First-principles data

## Ba2SrTe3 (space group P-3m1), holes
HSE06 + SOC results
Seebeck coefficient at 900 K (doping 1e+18 per cm³): 616 μV/K
Seebeck coefficient at 900 K (doping 1e+19 per cm³): 418 μV/K
Seebeck coefficient at 900 K (doping 1e+20 per cm³): 228 μV/K
Seebeck coefficient at 900 K (doping 1e+21 per cm³): 86 μV/K

## CdI2-type hafnium disulfide, electrons
r²SCAN + SOC results
remark: The undoped crystal's own electrons and holes change the coefficient by 10 μV/K or more up to 10¹⁸ per cm³ at 900 K, and the second set's often at heavier doping and lower temperature too. Those values hang on the gap, and on giving electrons and holes the same relaxation time. r2SCAN usually makes a gap too narrow. HSE06 gives these bands a gap of 1.84 eV
Seebeck coefficient at 300 K (doping 1e+18 per cm³): -602 μV/K
Seebeck coefficient at 300 K (doping 1e+19 per cm³): -405 μV/K
Seebeck coefficient at 300 K (doping 1e+20 per cm³): -218 μV/K
Seebeck coefficient at 300 K (doping 1e+21 per cm³): -84 μV/K

## rhombohedral Zn<sub>3</sub>B<sub>7</sub>O<sub>13</sub>F (space group R3c), T = 600 K
r2SCAN results
frequency below which heat is carried (50%): 75 cm-1
frequency below which heat is carried (90%): 527 cm-1

## Ti3Ni4Bi2Sb2 (space group I-42m)
r2SCAN results
highest polar longitudinal frequency: 290 cm-1

## hexagonal GaScO<sub>3</sub> (space group P6<sub>3</sub>cm)
r2SCAN results
remark: signs depend on the cell's orientation
piezoelectric strain coefficient (d15): 0.7 pC/N
piezoelectric strain coefficient (d31): 0.8 pC/N
piezoelectric strain coefficient (d33): -2.5 pC/N

## orthorhombic sodium iodate (space group Pnma)
r2SCAN results
strongest infrared line: 737 cm-1
strongest infrared line's intensity: 507 km/mol
total infrared intensity: 1806 km/mol
highest polar longitudinal frequency: 831 cm-1

## triclinic CuP<sub>10</sub> (space group P-1)
r²SCAN + SOC results
remark: The undoped crystal's own electrons and holes change the coefficient by 10 μV/K or more up to 10¹⁸ per cm³ at 900 K, and the second set's often at heavier doping and lower temperature too. Those values hang on the gap, and on giving electrons and holes the same relaxation time. r2SCAN usually makes a gap too narrow. HSE06 gives these bands a gap of 1.67 eV
undoped conductivity over relaxation time (600 K): 0.00018 ×10¹⁸ per Ω m s
undoped conductivity over relaxation time (900 K): 0.010 ×10¹⁸ per Ω m s

## hexagonal MoMgN<sub>2</sub> (space group P6<sub>3</sub>/mmc), T = 300 K
r2SCAN results
median speed (heat carriers along the best direction): 3.8 km/s
median lifetime (heat carriers along the best direction): 15 ps

## rhombohedral DyRbO<sub>2</sub> (space group R-3m)
r2SCAN results
highest phonon frequency: 514 cm-1
highest longitudinal phonon frequency at gamma: 502 cm-1
mean phonon frequency: 238 cm-1
Debye temperature of the mean phonon frequency: 457 K
widest phonon gap: 30 cm-1
zero point energy: 44.3 meV/atom

## ZnNiF4 (space group Cmmm)
HSE06 results
electronic permittivity: 2.37
refractive index: 1.54
birefringence: 0.039
reflectance below the gap: 0.045
electronic polarisability: 5.09 Å³ per formula unit

## hexagonal Fe<sub>2</sub>BP<sub>3</sub>O<sub>12</sub> (space group P6<sub>3</sub>/m), T = 600 K
r²SCAN+U results
median free path (heat carriers): 22 nm
median speed (heat carriers): 3.9 km/s
median lifetime (heat carriers): 6.2 ps

## Rb2Al2Sb3 (space group C2/m), at 300 K
r²SCAN+rVV10 results
remark: metallic, and in good metals electrons carry most of the heat; the lattice part leaves out scattering by electrons, so may be too high
lattice thermal conductivity (a): 0.60 W/(m K)
lattice thermal conductivity (b): 0.75 W/(m K)
lattice thermal conductivity (c): 0.77 W/(m K)